GGA-PBE gives ordered NiGe0.5Si0.5 [P21/m] (ε_[100] = +2.4%, uniaxial) a mean density of states in a window of roughly ±0.2 eV centred on EF of 0.305 states/eV per atom.